DFT results

We ran DFT (PBEsol) on a (110)-oriented slab of CaSrPBr (about 9 Å thick (on the ordered crystal's own axes)) and found that its lattice constant a is 5.847 Å, its lattice constant b is 6.123 Å, its mean distance to the nearest neighbour is 2.924 Å and its height between the outermost atoms is 6.258 Å.
We ran DFT (PBE) on Co3NiSi8 (I4/mmm) and found that its lattice constant a is 5.367 Å and its lattice constant c is 10.75 Å.
When a substitutional zirconium impurity at the tantalum site in VTaO5 (Pnma) (1 in 4) is calculated with DFT (PBEsol), the lattice constant a is 12.01 Å, the lattice constant b is 5.597 Å, the lattice constant c is 7.051 Å, the mean distance from the doped site to its 6 nearest neighbours is 2.070 Å and the change in volume per atom is 2.436 %.
We ran DFT (PBE) on SnHfZn2O6 (R3) and found that its lattice constant a is 5.337 Å and its lattice constant c is 14.37 Å.